First-principles data

## cyclo[C(CC)CCC(CH2)CHCH](ads) + O(ads) → cyclo[C(CC)CCC(CH)CHCH](ads) + OH(ads) on Ru(10-15)
rev-vdW-DF2 results
remark: not checked against measurements
reaction energy with each species adsorbed separately: 0.66 eV

## the gas-phase dissociative ionization e⁻ + HfCp2(NH2)2 → HfCp(NH2)2⁺ + Cp + 2 e⁻
B2GP-PLYP-D3(BJ)//ωB97X-D3(BJ) results
remark: not checked against measurements
thermochemical threshold at 0 K: 9.64 eV